formula, symmetry, case, theory, remark, result
Li3LaNb4O12, Im-3, "silver dopant on a lithium site, 1 in 6", HSE12s+SOC, -, density of states within about 0.4 eV of the Fermi level 0.166 states/eV per atom
Cr2GaC, R-3m, "(11-20) surface, 5.7 Å film", HSE12, doubtful: it includes the strain energy of another functional's geometry, surface energy 1.69 J/m²
K2VBr6, Fm-3m, "neutral K vacancy, 36-atom cell, from the pure elements", PBEsol, -, defect formation energy 3.75 eV
Ba5Bi2O2(010) slab, C2/m, 5.5 Å film, HISS, doubtful: it includes the strain energy of another functional's geometry, surface energy 0.39 J/m²
CaFePN, P4/nmm, -, PBEsol, -, bulk modulus 145 GPa
Zr2Ti2CrN5(110) slab, I4mm, 8.7 Å film, HSE06, not the ground state, work function 2.32 eV
PdNiCu2(10-10) slab, R-3m, 6.7 Å film, SevenNet-l3i5 (machine-learned potential), -, surface energy 1.52 J/m²
Al2Se5, C2/m, "2D sheet, 1 layer", PET-OMAD-S+D3(BJ) (machine-learned potential), -, energy of formation -0.42 eV per atom
Hägg carbide (Fe5C2), -, "(001) facet, 4.9 Å film", HSE06, -, net moment 1.84 μB per atom
Ca5RhPd4(101) slab, P4/mmm, 10.3 Å film, SCAN+rVV10, doubtful: it includes the strain energy of another functional's geometry, surface energy 1.17 J/m²
VGaO2, R-3m, -, PBEsol, -, volume 10.7 Å³ per atom
Zr3N2S, P6_3/mmc, "selenium dopant on a sulfur site, 1 in 6", r²SCAN, -, lattice constant a 3.298 Å; lattice constant c 17.75 Å; mean distance from the doped site to its 6 nearest neighbours 2.700 Å; change in volume per atom 0.762 %
Mg7Au2In, I4/mmm, "neutral magnesium on the gold site, 50-atom cell", BLYP, -, density of states within about 0.4 eV of the Fermi level 0.380 states/eV per atom
Sn2GeSi, P6_3mc, "bismuth dopant on a tin site (next to 1 Ge and 3 Sn), 1 in 16", HSE06, -, density of states within about 0.4 eV of the Fermi level 0.199 states/eV per atom
FePt2Ni(100) slab, I-4m2, 3.7 Å film, PBEsol+SOC, -, calculated band gap 0.00 eV
Bi2SSeI2, Pm, "sheet, 1 layer", r²SCAN+D3(BJ), -, mean electron mass 0.29 electron masses